{"formula": "gas-phase ligand exchange Ru(CH3)Cp(CO)2 + AlH3 → RuH(CH3)(CO)2 + AlH2Cp", "xc": "r²SCAN-D4//ωB97X-D3(BJ)", "remark": "not checked against measurements", "molar reaction enthalpy ΔrH at T = 298 K [kJ mol⁻¹]": 130.6}
{"formula": "gas-phase reaction Al(C2H5)2(CH3) → Al(C2H5)(CH2)(CH3) + CH3", "xc": "r²SCAN+rVV10//PBE0-D3(BJ)", "remark": "not checked against measurements", "enthalpy change for the reaction at 298 K [kJ mol⁻¹]": 310.5}